| Compound | Symmetry | Method | Volume [Å³ per atom] |
|---|---|---|---|
| AgAu3Sn4Sb4 | P-43m | HISS | 26.0 |